{"compound": "CaAuAs", "space_group": "P6_3/mmc", "method": "r²SCAN", "E_form [eV per atom]": -1.00}
{"compound": "Ca3La3Tl2N2", "space_group": "Cmmm", "method": "PBE", "E_form [eV per atom]": -0.77}
{"compound": "cubic NaMn7O12", "method": "r²SCAN", "E_form [eV per atom]": -2.07}
{"compound": "SbPO2F4", "space_group": "P-1", "method": "r2SCAN+D4", "E_form [eV per atom]": -2.46}
{"compound": "MnO(SO4)", "space_group": "C2/c", "method": "PBE", "E_form [eV per atom]": -1.32}
{"compound": "Lu6PtI10", "space_group": "P-1", "method": "r2SCAN+rVV10", "E_form [eV per atom]": -1.40}
{"compound": "Ba3AsAt3", "space_group": "Pmmm", "method": "r²SCAN", "E_form [eV per atom]": -1.70}
{"compound": "NbRh", "space_group": "P2/m", "method": "r²SCAN", "E_form [eV per atom]": -0.43}
{"compound": "Ni2SiO4", "space_group": "Cmmm", "method": "r2SCAN+U+rVV10", "E_form [eV per atom]": -1.95, "expt.": "Ni2SiO4 (Pnma): formation enthalpy -335.85 kcal/mol (298 K)"}
{"compound": "SrHfF6", "space_group": "P-31c", "method": "HSE06", "E_form [eV per atom]": -4.03}
{"compound": "NaGaSn2S6", "space_group": "I-42d", "method": "r²SCAN", "E_form [eV per atom]": -0.70}
{"compound": "K2Ta3I9", "space_group": "C2/m", "method": "rev-vdW-DF2", "E_form [eV per atom]": -0.74}